DFT results

| Crystal | Space group | Functional | Remark | Formation energy [eV per atom] |
|---|---|---|---|---|
| ScGa₂AlN₄ | Pmm2 | rVV10 | doubtful: it includes the strain energy of another functional's geometry | -1.0 |
| GaAlAsSb | P3m1 | mBEEF | - | -0.4 |
| NbRuSi | P6̄m2 | WC | - | -0.6 |
| Ti₂NbWAl₂ | I4mm | DFT-r2SCAN | - | -0.3 |